First-principles data

Crystal  Symmetry  Case  Theory  Remark  Result
amorphous In-Ga-Zn-O (In:Ga:Zn = 1:2:1)  -  O atom (bonded to 1 In and 2 Ga; 3.06 Å from the defect) at an O vacancy (charge 0; the missing O was bonded to 1 In and 2 Ga; nearest metals In at 1.6 Å, Ga at 1.7 Å, Ga at 2.9 Å, In at 3.1 Å and Zn at 3.4 Å)  HSE06 on r2SCAN geometries  such values missed their lab check; a learned potential made the glass; includes a lasting rearrangement of the glass  quadrupole coupling C_Q of ¹⁷O 4.92 MHz
hexagonal La2O3  P-3m1  vacancy of La next to a vacancy of O, charge -2, spin 1/2, on the O site with 4 La at a mean 2.39 Å, about Cs symmetry, nucleus: La with 6 O at 2.31 to 2.83 Å, with the most spin  PBEsol on HSE06 geometries  the isotropic part lacks core polarization  isotropic ¹³⁹La hyperfine coupling a 403 MHz; axial ¹³⁹La hyperfine coupling b (A∥ = a + 2b) 8.33 MHz
an isolated pair of neutral C and Rb atoms  -  lowest electronic state found, relative to the separate atoms  scalar-relativistic r2SCAN  not checked against measurements  interaction energy (0.4 Å apart) 934.0 eV; interaction energy (0.45 Å apart) 676.8 eV; interaction energy (0.5 Å apart) 503.1 eV; interaction energy (0.6 Å apart) 297.4 eV; interaction energy (0.7 Å apart) 185.6 eV; interaction energy (0.8 Å apart) 116.3 eV
V_O + 2 H near the a-Al2O3/a-InGa3Zn2O8 interface  -  0.4 Å into the amorphous Al2O3 from interface 2  HSE06  one site in one model; includes a wider rearrangement of the stack; a lower structure may be missing; the passivant doesn't stay bonded at the defect; an unsure charge correction; not checked against measurements  binding energy (positive if bound) relative to 2 separate atoms of interstitial H 4.1 Å into the amorphous Al2O3 (Fermi level at the VBM of amorphous InGa3Zn2O8) -0.06 eV; binding energy (positive if bound) relative to 2 separate atoms of interstitial H 4.1 Å into the amorphous Al2O3 (Fermi level at mid-gap of amorphous InGa3Zn2O8) -0.06 eV
silicon (100) (clean p(2×2) asymmetric-dimer starting surface, HBr uptake 5.1 nm⁻²)  -  recoil ejection of Br from the surface, kick along the outward normal to the Br atom, which has 1 Br-Si bond to the surface and is outermost, 1.18 nm² cell at 0 K  r2SCAN molecular dynamics  this method missed its lab check on differences between elements' cohesive energies  threshold recoil energy 4.94 eV; ratio of the threshold recoil energy to the frozen-atom removal energy 1.34
layered hexagonal (held flat) Al0.67Sc0.33N with Ti on 18.8% of the cation sites and compensating vacancies on 6.25% of the cation sites  -  stress-free, one quasi-random Al20Sc16Ti9N48 cell  r2SCAN+rVV10  -  mean Bader charge of Al 2.51 e; mean Bader charge of Sc 1.88 e; mean Bader charge of Ti 2.05 e; mean Bader charge of N -2.06 e
a-Si3N4 surface bearing 4.3 NH2 groups and 4.3 NH groups per nm²  -  reaction Mo(MeCp)(CO)2(NO) → Mo(MeCp)(CO)(NO)* + CO (Mo(MeCp)(CO)2(NO) = dicarbonyl(methylcyclopentadienyl)(nitrosyl)molybdenum) at a full inhibitor layer of acetic acid (bound by AcOH + NH2* → C2H3O2* + NH3; 4.3 per nm²), 1.16 nm² cell  ωB97M-V//r2SCAN+rVV10  not checked against measurements; its edge-sharing tetrahedra may be unusually reactive; one patch of a glass that a learned potential made; the slab has a lower form  reaction energy (from the separated reactants to the adsorbed products) 0.56 eV; reaction energy (from the separated reactants to the separated products) 0.76 eV
a-SiO2 with an OH site density of 4.1 sites/nm²  -  reaction [C4H9O3P]H* + Hf(MeCp)2Me(OMe) → [C4H9O3P]Hf(MeCp)2(OMe)* + CH4 (Hf(MeCp)2Me(OMe) = methoxo(methyl)bis(methylcyclopentadienyl)hafnium) at a full inhibitor layer of butylphosphonic acid (bound by BuPO3H2 + OH* → PC4H10O3* + H2O; 3.4 per nm²), 1.45 nm² cell, gas at 10 Pa  transition-state theory on optB88-vdW//r2SCAN+rVV10  not checked against measurements; from a constrained structure, not a true saddle; one patch of a glass that a learned potential made; the slab has a lower form; the top may be a constrained point on the way into the layer; with estimated vibrations  Arrhenius activation energy of the reaction from the adsorbed state (250 °C) 1.44 eV; log10 of the rate constant of the reaction from the adsorbed state in s⁻¹ (250 °C) -2.7; log10 of the reaction probability per collision (250 °C) -10.5
amorphous In-Ga-Zn-O (In:Ga:Zn = 1:3:2)  -  Ga atom (with a share of the trapped electrons; neighbours O at 1.85, 1.87 and 1.90 Å; nearest metal In at 2.57 Å; 3.33 Å from the defect) at interstitial H (charge -1; as a hydroxyl; nearest metals Ga at 2.4 Å, Ga at 2.5 Å, Zn at 2.6 Å, Zn at 2.7 Å and In at 2.8 Å)  r2SCAN  such values missed their lab check; a learned potential made the glass; metals trap two of the electrons, and in HSE06 such forms are almost never as stable as charge +1  quadrupole coupling C_Q of ⁷¹Ga -15.8 MHz; field-gradient asymmetry η 0.27
4H-CSi  P6_3mc, #186  complex formed by a Sc substitutional on Si and interstitial C, 4H polytype, charge -2, Cs symmetry, local vibrational mode: the 3rd highest of 3, in a phonon gap  r2SCAN  -  share of the mode's kinetic energy (on a Si 1.86 Å from the defect's C) 0.19; share of the mode's kinetic energy (on the defect's C) 0.17; share of the mode's kinetic energy (on a C 1.38 Å from the defect's C) 0.15; share of the mode's kinetic energy (on a Sc 2.10 Å from the defect's C) 0.08; share of the mode's kinetic energy (on a nearby C) 0.06
HfO4Zr  Pc, #7  complex formed by a F substitutional on O and H in an interstitial position, polar orthorhombic phase, Hf and Zr in alternate (001) planes, charge +1, spin 1/2, on the O site with 1 Hf and 2 Zr at a mean 2.11 Å, about C1 symmetry, nucleus: Hf with 7 O at 2.04 to 2.27 Å, 3.22 Å from the atom with the most spin  DD-PBE0 on HSE06 geometries  this charge is never the stable one  net spin on the atom (in its Voronoi cell) 0.091 electrons
the gas-phase protolysis WOF4 + HCl → WOClF3 + HF  -  -  ωB97M-V//ωB97X-D3(BJ)  -  Eckart tunneling factor at the highest transition state (100 °C) 1.1; Eckart tunneling factor at the highest transition state (200 °C) 1; Eckart tunneling factor at the highest transition state (300 °C) 1; Eckart tunneling factor at the highest transition state (400 °C) 1
pristine RuAl(110)  -  C atom (in C5CrO5; bonded to O and Cr, and to 2 Ru and Al of the surface; one of 2 alike) of reacted Cr(CO)6 (split into C5CrO5 (on Al and Ru) and CO (on Al and Ru)), coverage 1.00 per nm²  PBEsol ΔSCF on r2SCAN+rVV10 geometries  not checked against measurements; other products may be lower  core-level C 1s binding-energy shift (relative to C bonded to O and Cr in gaseous Cr(CO)6, after adding the adsorbate-free surface's work function) -3.54 eV
freestanding (111)-oriented ZrO2 thin film 5 cation layers thick, cut from the ferroelectric orthorhombic Pca2_1 phase  -  polar axis c, with 1 NH3 taken up on each face per 46 Å² cell  PBEsol on r2SCAN+rVV10 geometries  not checked against measurements; includes the effect of the field from its faces' net charge  excess energy per surface area (mean of both faces, relative to the crystal and free NH3 at 0 K) 0.837 J/m²; energy relative to the bulk monoclinic (P21/c) phase and free NH3 at 0 K 291.3 meV per cation; energy change from the bare film (per NH3 taken up, negative if favorable) -1.297 eV
CuAu-ordered GaAlAs2  P-4m2  interstitial Zn, an ordered alloy  DD-RSH-CAM  a further charge may be stable; a lower state may be missing; this method missed its lab check  highest stable charge 2 e; lowest stable charge 0.00 e
low-density amorphous InGaZnO4 (4.75 g/cm³)  -  O atom (bonded to 1 In and 2 Zn; 2.72 Å from the defect) at an O vacancy holding one H (charge +1; as H on metal; the missing O was bonded to 2 Ga and 1 Zn; nearest metals Zn at 2.0 Å, Ga at 2.5 Å, Ga at 3.3 Å, In at 3.6 Å and In at 3.7 Å)  r2SCAN  not checked against measurements; a learned potential made the glass; includes a lasting rearrangement of the glass; without the cell's charged background, about 0.2 eV higher per unit of positive charge; with the core hole its sign may differ  initial-state O 1s binding-energy shift (relative to its element's mean in the defect-free film) 0.07 eV; initial-state O 1s binding-energy shift (relative to the same atom without the defect) 0.31 eV
gas-phase reaction [ZnEtCl]2 → 2 ZnEtCl  -  -  CCSD(T)//PBE0-D3(BJ)  not checked against measurements  dissociation enthalpy at 298 K 71.0 kJ/mol
gaseous CH2tBu  -  name: neopentyl radical  B2GP-PLYP-D3(BJ)//ωB97X-D3(BJ)  -  adiabatic electron affinity 0.03 eV
rutile SnO2  P42/mnm  vacancy of Sn, charge -3, spin 1/2, about C1 symmetry, nucleus: Sn with 6 O at 1.96 to 2.11 Å, 3.84 Å from the atom with the most spin  r2SCAN on HSE06 geometries  -  net spin on the atom (in its Voronoi cell) -0.001 electrons
transition state of the gas-phase abstraction Cu(acac)2 + H → Cu(CH3C(O)CHC(CH2)O)(acac) + H2  -  triplet path; acac: acetylacetonate  ωB97X-D3(BJ)  -  C-H distance (breaking bond) 1.32 Å; C-H Mayer bond order (breaking bond) 0.51; H-H distance (forming bond) 0.96 Å; H-H Mayer bond order (forming bond) 0.49
Rh adatom on the MnP-type RhSi(010) surface with mixed Rh/Si termination  -  ideal cut  RPBE + transition-state theory with r2SCAN vibrations  the same calculation in r2SCAN missed its lab check on pure metals' adatoms  log10 of the defect's own diffusion coefficient in cm²/s at 300 °C (along [100]) -10.6; log10 of the surface mass-transport diffusivity δD in cm³/s at 100 °C (along [100], stoichiometric crystal) -27.3; log10 of the surface mass-transport diffusivity δD in cm³/s at 300 °C (along [100], stoichiometric crystal) -21.4; log10 of the surface mass-transport diffusivity δD in cm³/s at 400 °C (along [100], stoichiometric crystal) -19.7
F_O in amorphous In-Ga-Zn-O (In:Ga:Zn = 2:1:3)  -  at an O site originally bonded to Ga at 1.84 Å, Zn at 2.00 Å, Ga at 2.15 Å, In at 2.18 Å  DD-PBE0  a learned potential made the glass; not checked against measurements; one site in one model  transition level below conduction band (+1/-1) -0.19 eV
Si2N2O  Cmc21  Al on Si's site, charge -1, C1 symmetry, atom: the defect's Al, with 1 O and 3 N as neighbours  r2SCAN  -  single-atom (Einstein) wavenumber (stiffest axis, with all other atoms held) 571 cm-1; single-atom (Einstein) wavenumber (middle axis, with all other atoms held) 523 cm-1; single-atom (Einstein) wavenumber (softest axis, with all other atoms held) 503 cm-1
perovskite BaZrO3 with 6 Ca for Ba in 8 formula units  -  one quasi-random cell, stress-free, space group P42mc, pseudocubic axes a ≤ b ≤ c  PBEsol  the same calculation in r2SCAN+rVV10 missed its lab check; the perovskite cell's tilts and polarity may come from its cation order; the cell is polar, so this may be a frozen ferroelectric's response  soft-mode frequency along a 125 cm-1; soft-mode frequency along b 44 cm-1; soft-mode frequency along c 44 cm-1; soft-mode share of the ionic permittivity along a 0.14; soft-mode share of the ionic permittivity along b 0.54; soft-mode share of the ionic permittivity along c 0.54
(314)-twinned interface between two C11b WSi2 crystals  -  -  PBEsol  not checked against measurements  grain boundary energy 2.056 J/m²
the reaction cyclo[CH2CH2CH2CH2CH]* → cyclo[CH2CH2CH2CHCH]* + H* on Al/Rh-terminated RhAl(110)  -  -  rev-vdW-DF2  not checked against measurements  reaction energy (each species adsorbed separately) -0.65 eV
beta-Ga2O3  C2/m  Si on Ga's site next to a vacancy of Ga, charge -2, on the Ga site with 4 O at 1.84 to 1.87 Å  r2SCAN  -  Bader charge of O (mean over 2 atoms 1.7 Å from the defect's centre) -1.43 e; Bader charge of O (mean over 2 atoms 1.8 Å from the defect's centre) -1.39 e; Bader charge of O (mean over 2 atoms 1.9 Å from the defect's centre) -1.39 e; Bader charge of Ga (mean over 4 atoms 2.8 Å from the defect's centre) 1.97 e; Bader charge of Ga (mean over 3 atoms 3.3 Å from the defect's centre) 1.92 e; Bader charge of O (mean over 2 atoms 3.8 Å from the defect's centre) -1.27 e
the reaction AlCpI2* → AlCpI* + I* on Al/Sc-terminated Al3Sc(111)  -  -  harmonic transition-state theory on RPBE//rev-vdW-DF2  -  log10 of the forward rate constant in s⁻¹ (200 °C) 11.3; log10 of the forward rate constant in s⁻¹ (300 °C) 11.5; log10 of the forward rate constant in s⁻¹ (400 °C) 11.6; log10 of the backward rate constant in s⁻¹ (300 °C, per site at unit coverages) 8.7; log10 of the reaction probability per collision from the gas (300 °C) 0.0
Si at the Σ3 (111)[1-10] symmetric tilt grain boundary in fcc Al  -  substituting for Al on the boundary plane, one solute atom per 0.83 nm²  r2SCAN  this method missed its lab check  segregation energy from a substitutional site in bulk Al (negative if bound) -0.04 eV
4H-SiC:As (P63mc, [As] = 1.3×10²¹ cm⁻³, 2.78% of Si sites)  -  periodic array of neutral dopants, site beside 4 C (quasi-cubic), at the undoped r2SCAN lattice, site symmetry 3m, no spin-orbit coupling  HSE06 on r2SCAN geometries  not checked against measurements; another form is close in energy, and other methods may prefer it  Fermi level above the conduction band edge (undoped host with as many electrons in rigid bands) 0.377 eV; density of states at the Fermi level (undoped host with as many electrons in rigid bands) 7.6e+21 per eV per cm³
the gas-phase dissociation AlH2(SiMe3) → AlH(SiMe3) + H  -  -  PBE0-D3(BJ)//ωB97X-D3(BJ)  not checked against measurements  bond dissociation energy at 0 K 3.26 eV
the gas-phase dissociative ionization e⁻ + Ni(PF3)2 → Ni(PF3)⁺ + PF3 + 2 e⁻  -  -  B2GP-PLYP-D3(BJ)//ωB97X-D3(BJ)  not checked against measurements  thermochemical threshold energy at 0 K 10.18 eV